DFT results

Crystal, System, Theory, Remark, Result
protolytic elimination of HCl from NbCl₅ + H₂O₂ to form Nb(OOH)Cl₄ in the gas phase, -, ωB97M-V//ωB97X-D3(BJ), -, "κ_Eckart (highest TS, 100 °C) 1.4; κ_Eckart (highest TS, 200 °C) 1.2; κ_Eckart (highest TS, 300 °C) 1.1; κ_Eckart (highest TS, 400 °C) 1.1"
"AlN(0001) fully covered by NH₂ and NH₃ in a 3:1 ratio, one per top Al site", "(cyclopentadienyl)trimethoxohafnium adsorbed, at a gas pressure of 10 Pa, in a 1.00 nm² simulation cell", transition-state theory on rev-vdW-DF2//r²SCAN+rVV10, not checked against measurements; the polar slab has an unscreened field, "lg θ_eq for molecular adsorption at 250 °C, with no reactions considered -11.2"